DFT results

DFT (r2SCAN) run on Sr2Ir5Ga4 [#69] finished: stiffness coefficient c11 = 231 GPa, stiffness coefficient c12 = 70.2 GPa, stiffness coefficient c13 = 119 GPa, stiffness coefficient c22 = 163 GPa, stiffness coefficient c23 = 98.7 GPa, stiffness coefficient c33 = 206 GPa